DFT results

SbScSe2Te, 2D form by PET-OMat-S+D3(BJ) (machine-learned potential) -> lowest optical-branch frequency at the BZ center (negative for an imaginary mode) 51.38 1/cm
Ge5Si7 (#8) by GFN1-xTB (tight binding) -> lowest optical-branch frequency at the BZ center (negative for an imaginary mode) 60.97 1/cm
beta-magnesium chloride, (0001)-plane biaxial strain: +1% by r2SCAN+D3(BJ) -> lowest optical-branch frequency at the BZ center (negative for an imaginary mode) 162.1 1/cm
GeGa2Se2Te2 (#119) by SevenNet-0 (machine-learned potential) -> lowest optical-branch frequency at the BZ center (negative for an imaginary mode) -102.4 1/cm
GeSi7 (#6), -2.4% [001] uniaxial strain by r2SCAN -> lowest optical-branch frequency at the BZ center (negative for an imaginary mode) 88.88 1/cm
Pb2ZrSnO6 (Fm-3m) by MACE-MPA-0 (machine-learned potential) -> lowest optical-branch frequency at the BZ center (negative for an imaginary mode) -166.4 1/cm
cubic perovskite cesium calcium chloride, (110)-plane biaxial strain: +1.5% by PBE -> lowest optical-branch frequency at the BZ center (negative for an imaginary mode) 34.65 1/cm
AsAlN2 (P3m1) by PBE -> lowest optical-branch frequency at the BZ center (negative for an imaginary mode) 108.9 1/cm